First-principles data

[DFT (r2SCAN)] amorphous Ga-Zn oxide (Ga:Zn = 2:1), Ga atom (bonded to 5 O at 1.84 to 2.34 Å), defect-free, quenched sample 5 (remark: such values missed their lab check; a learned potential made the glass): quadrupole coupling C_Q of ⁷¹Ga = 26.0 MHz, field-gradient asymmetry η = 0.82
[DFT (r2SCAN)] In-Ga-Zn oxide (amorphous, 1:4:1 metal atomic ratio), Ga atom (bonded to 4 O; 3.81 Å from the defect) at an O vacancy (charge +2; the missing O was bonded to 3 Ga; nearest metals Ga at 1.7 Å, Ga at 2.3 Å, Ga at 2.3 Å, Ga at 3.4 Å and Ga at 3.6 Å) (remark: such values missed their lab check; a learned potential made the glass; the sign means little, as η is near 1): quadrupole coupling C_Q of ⁷¹Ga = 15.4 MHz, field-gradient asymmetry η = 0.96
[HSE06 on r2SCAN geometries] amorphous In-Ga oxide (In:Ga = 1:5), Ga atom (bonded to 4 O; to 5 O without the defect; 2.04 Å from the defect) at an O vacancy (charge +2; the missing O was bonded to 3 Ga; nearest metals Ga at 2.0 Å, Ga at 2.0 Å, Ga at 2.3 Å, Ga at 2.8 Å and Ga at 3.0 Å) (remark: such values missed their lab check; a learned potential made the glass): quadrupole coupling C_Q of ⁷¹Ga = 17.4 MHz
[DFT (r2SCAN)] In-Ga-Zn oxide (amorphous, 3:2:1 metal atomic ratio), Ga atom (bonded to 5 O; to 4 O without the defect; 3.94 Å from the defect) at an O vacancy (charge +2; the missing O was bonded to 3 In and 1 Ga; nearest metals In at 2.3 Å, In at 2.4 Å, Ga at 2.4 Å, In at 2.5 Å and Ga at 3.7 Å) (remark: such values missed their lab check; a learned potential made the glass): quadrupole coupling C_Q of ⁷¹Ga = -7.8 MHz, field-gradient asymmetry η = 0.39
[HSE06 on r2SCAN geometries] a-GaZnO (Ga:Zn = 1:1), Ga atom (bonded to 5 O; 2.70 Å from the defect) at interstitial H (charge +1; as a hydroxyl; nearest metals Zn at 2.4 Å, Zn at 2.4 Å, Zn at 2.4 Å, Zn at 2.7 Å and Ga at 2.7 Å) (remark: such values missed their lab check; a learned potential made the glass): quadrupole coupling C_Q of ⁷¹Ga = -20.3 MHz
[DFT (r2SCAN)] amorphous In-Ga oxide (In:Ga = 1:2), Ga atom (bonded to 4 O; 3.52 Å from the defect) at an O vacancy (charge 0; the missing O was bonded to 2 In and 1 Ga; nearest metals In at 1.6 Å, Ga at 1.8 Å, In at 2.7 Å, Ga at 3.0 Å and Ga at 3.3 Å) (remark: such values missed their lab check; a learned potential made the glass): quadrupole coupling C_Q of ⁷¹Ga = 15.5 MHz, field-gradient asymmetry η = 0.49
[HSE06 on r2SCAN geometries] In-Ga-Zn oxide (amorphous, 2:3:1 metal atomic ratio), Ga atom (neighbours O at 1.86, 1.91, 1.94 and 2.26 Å; H at 1.68 Å; nearest metal Zn at 3.02 Å; 1.68 Å from the defect) at an O vacancy with one H 5.5 Å away (charge +1; as H on metal; the missing O was bonded to 1 In and 2 Ga; the metals nearest to the vacant site are Ga at 1.8 Å, Ga at 2.1 Å, In at 2.3 Å, Ga at 2.8 Å and Ga at 3.3 Å) (remark: such values missed their lab check; a learned potential made the glass): quadrupole coupling C_Q of ⁷¹Ga = -25.0 MHz, field-gradient asymmetry η = 0.51
[DFT (r2SCAN)] a-GaZnO (Ga:Zn = 5:1), Ga atom (bonded to 4 O; 3.66 Å from the defect) at an O vacancy (charge 0; the missing O was bonded to 3 Ga; nearest metals Ga at 1.5 Å, Ga at 1.6 Å, Ga at 2.8 Å, Ga at 3.1 Å and Ga at 3.7 Å) (remark: such values missed their lab check; a learned potential made the glass): quadrupole coupling C_Q of ⁷¹Ga = 15.7 MHz, field-gradient asymmetry η = 0.71
[DFT (r2SCAN)] am-Ga2O3, Ga atom (with a share of the trapped electrons; neighbours O at 1.88, 1.97, 1.97 and 2.19 Å; nearest metal Ga at 2.41 Å; 3.28 Å from the defect) at interstitial H (charge -1; as a hydroxyl; nearest metals Ga at 2.4 Å, Ga at 2.5 Å, Ga at 2.7 Å, Ga at 3.3 Å and Ga at 3.3 Å) (remark: such values missed their lab check; a learned potential made the glass; metals trap two of the electrons; includes a lasting rearrangement of the glass): quadrupole coupling C_Q of ⁷¹Ga = -27.3 MHz, field-gradient asymmetry η = 0.37
[HSE06 on r2SCAN geometries] In-Ga-Zn oxide (amorphous, 2:1:2 metal atomic ratio), Ga atom (bonded to 4 O; to 5 O without the defect; 3.29 Å from the defect) at interstitial H (charge -1; as a hydroxyl; nearest metals Zn at 2.3 Å, Zn at 2.4 Å, In at 2.4 Å, Zn at 2.5 Å and Ga at 3.3 Å) (remark: such values missed their lab check; a learned potential made the glass; it may ionize in a larger cell; metals trap two of the electrons, and in HSE06 such forms are almost never as stable as charge +1): quadrupole coupling C_Q of ⁷¹Ga = 12.6 MHz
[DFT (r2SCAN)] amorphous In-Ga-Zn oxide (In:Ga:Zn = 3:1:1), Ga atom (bonded to 5 O; 2.66 Å from the defect) at interstitial H (charge -1; as a hydroxyl; nearest metals Ga at 2.6 Å, Ga at 2.7 Å, In at 2.7 Å, In at 2.8 Å and In at 3.2 Å) (remark: such values missed their lab check; a learned potential made the glass; metals trap two of the electrons, and in HSE06 such forms are almost never as stable as charge +1): quadrupole coupling C_Q of ⁷¹Ga = -17.2 MHz, field-gradient asymmetry η = 0.29
[LAK on r2SCAN geometries] InGaZnO4 (amorphous, low density, 4.75 g/cm³), Ga atom (bonded to 4 O; 3.30 Å from the defect) at an O vacancy with one H 4.1 Å away (charge +1; as H on metal; the missing O was bonded to 2 Ga and 1 Zn; the metals nearest to the vacant site are Zn at 2.0 Å, Ga at 2.5 Å, Ga at 3.3 Å, In at 3.6 Å and In at 3.7 Å) (remark: such values missed their lab check; a learned potential made the glass; includes a lasting rearrangement of the glass): quadrupole coupling C_Q of ⁷¹Ga = 18.0 MHz
[DFT (r2SCAN)] In-Ga-Zn oxide (amorphous, 1:2:1 metal atomic ratio), Ga atom (bonded to 4 O at 1.81 to 1.85 Å), defect-free, melt-quenched sample 7 (remark: such values missed their lab check; a learned potential made the glass): quadrupole coupling C_Q of ⁷¹Ga = -18.2 MHz, field-gradient asymmetry η = 0.71